## ZrW$_{2}$N$_{3}$ [I4/mmm]
SevenNet-0 (machine-learned potential) results
remark: without LO-TO splitting
highest zone-center phonon frequency: 639 cm-1

## ordered Ge$_{0.5}$Si$_{0.5}$O$_{2}$ [Cmmm], +2.25% shear, axes [001] and [100]
PBEsol results
remark: without LO-TO splitting
highest zone-center phonon frequency: 872 cm-1